First-principles data

Cs2 I4 In1 Rb1 (P2/m, monoclinic), neutral In vacancy, calculated in a cell of 32 atoms; r2SCAN; net spin moment of the cell 1 μB; largest spin moment on one atom 0.167 μB
C15 NbCo2, Lu on the Nb site, 1 in every 8 substituted; v2-sregTM (remark: doubtful: the cells may be in different spin or electronic states, so their differences needn't come from the stated change); density of states within about 0.4 eV of the Fermi level 1.267 states/eV per atom; net spin moment of the cell 21.18 μB
Cs2CdGeO4 (I-4); PBEsol (remark: doubtful); hole mass (harmonic mean over directions) 2.731 m_e
O4 V2 Zn1 (I4_1/amd, tetragonal), Bi on the vanadium site, 1 in every 8 substituted; HSE06 (remark: doubtful: it includes the strain energy of another functional's geometry); substitution energy 6.92 eV
FeSi2 (Fm-3m), (110) surface, 5.7 Å film; PET-OMAD-S (machine-learned potential); surface energy 1.80 J/m2
RbIO2F2 (Pca21), neutral F vacancy (3-fold site), 24-atom cell; HSE06; calculated widest gap near the Fermi level 1.785 eV; calculated gap between filled and empty levels 1.785 eV; net spin moment of the cell 1 μB; largest spin moment on one atom 0.145 μB
Bi1 Lu1 O6 Sr2 (C2/m, monoclinic), neutral Bi-on-Sr antisite, calculated in a cell of 30 atoms; r2SCAN; calculated widest gap near the Fermi level 1.506 eV; calculated gap between filled and empty levels 0.000 eV
(11-20)-oriented Ni4 Pd3 surface (R3m, rhombohedral), 5.2-Å-thick slab; PBEsol; work function 4.81 eV
Pd2 Pt2 Sc2 Zn3 (Cm, monoclinic); r2SCAN; reflectance at 589 nm 57.39 %; refractive index at 589 nm 2.397; extinction coefficient at 589 nm 3.311; refractive index at 193 nm 1.518; extinction coefficient at 193 nm 2.091
V4WRu (Cmmm), (100) surface, 8.4 Å film; r2SCAN; mean distance to the nearest neighbour 2.526 Å; distance between the film's outermost nuclei 6.381 Å; shortest distance between two atoms 2.503 Å
dilithium chromate (R-3, rhombohedral), N on the O site (site 3 of 4), 1 in every 24 substituted; HSE06; calculated widest gap near the Fermi level 2.185 eV; calculated gap between filled and empty levels 2.185 eV; net spin moment of the cell 1 μB; largest spin moment on one atom 0.594 μB
Ba1 La1 Pd2 Sb2 (P-3m1, trigonal), P on the Sb site, 1 in every 8 substituted; HSE06 (remark: doubtful); density of states within about 0.4 eV of the Fermi level 0.276 states/eV per atom